First-principles data

Calculations on ScGe$_{2}$GaSe$_{5}$ [P3m1, no. 156] with PBEsol (remark: doubtful: it includes the strain energy of another functional's geometry) yield a formation energy from the elements of -0.71 eV atom⁻¹.
Calculations on CdZnTe$_{2}$ [R3m, no. 160] ((0001) biaxial strain, ε$_{∥}$ = -2.25%, ε$_{⊥}$ = 0) with LDA (remark: without LO-TO splitting) yield a maximum zone-center phonon frequency (no LO-TO splitting) of 194 cm-1.
With LDA, we obtain for Mo3ReS5Se3 [P3m1] (+1.6% biaxial strain in the (0001) plane) (remark: doubtful) a density of electronic states g(E) within roughly 0.4 eV on either side of the Fermi level of 0.248 states/eV per atom.
Calculations on Al$_{4}$NPAs$_{2}$ [Cm, no. 8] ((001) biaxial strain, ε$_{∥}$ = +3%, ε$_{⊥}$ = 0) with PBEsol yield a strain energy of 19.33 meV per atom and an average in-plane stress (tensile positive) of 5.241 GPa.
With PET-OMat-S (machine-learned potential), we obtain for LiYTa [P6$_{3}$/mmc, no. 194] a mean atomic volume of 20.9 Å³/atom.
Calculations on Pb$_{2}$HfTiO$_{6}$ [P4/mmm, no. 123] with PBE yield an a-axis length of 5.727 Å, a c lattice constant of 4.086 Å, a ρ of 9.128 g/cm^3 and a ⟨d$_{NN}$⟩ of 2.170 Å.
With PBE, we obtain for Cr3S4-type tricobalt tetraselenide a density of electronic states g(E) within roughly 0.2 eV on either side of the Fermi level of 0.744 states/eV per atom, a largest atomic spin magnetic moment of 0.031 Bohr magnetons and a spin polarisation near the Fermi level of -8.26 %.
With SCAN, we obtain for PbCaTi$_{2}$O$_{6}$ [I$\bar{4}$2m, no. 121] a calculated bandgap energy of 2.27 eV.
With PBE+D3(BJ), we obtain for Re$_{2}$S$_{3}$Se [P3m1, no. 156] (same cell size and shape as W$_{2}$S$_{3}$Se) a ⟨d$_{NN}$⟩ of 2.415 Å and an average nearest-neighbor distance at the 6-coordinate Re site of 2.436 Å.
Calculations on Ti$_{8}$Al$_{4}$CN$_{3}$ [P2/m, no. 10] (+3% biaxial strain parallel to (001)) with PBEsol (remark: doubtful: the average over energy may be far from the value at the Fermi level itself, and can even change the other way) yield a density of electronic states g(E) within roughly 0.4 eV on either side of the Fermi level of 0.458 states/eV per atom.
With PBE+D3(BJ), we obtain for W$_{3}$MoSe$_{4}$Te$_{4}$ [Pmm2, no. 25] a formation energy from the elements of -0.34 eV atom⁻¹.
Calculations on PbGeSSe [Pmm2, no. 25] with PET-OMat-S (machine-learned potential) (remark: without LO-TO splitting) yield a maximum zone-center phonon frequency (no LO-TO splitting) of 229 cm-1.
With r2SCAN, we obtain for SiGe [P6$_{3}$/mmc, no. 194] an average band velocity magnitude at E$_{F}$ of 12.16 10⁵ m/s.
Calculations on TlGaBi$_{2}$ [P4/mmm, no. 123] (uniaxial [100] strain of +0.8%) with PBEsol yield a calculated bandgap energy of 0.00 eV.
With r2SCAN, we obtain for YScInN$_{3}$ [P3m1, no. 156] ([11$\bar{2}$0], [0001] shear strain component = +3.6%) (remark: doubtful) a hole effective mass (harmonic mean over directions) of 0.524 m₀.
With MACE-MPA-0 (machine-learned potential), we obtain for In$_{2}$PSb [P3m1, no. 156] (same cell size and shape as In$_{2}$PAs) (remark: without LO-TO splitting) a maximum zone-center phonon frequency (no LO-TO splitting) of 321 cm-1.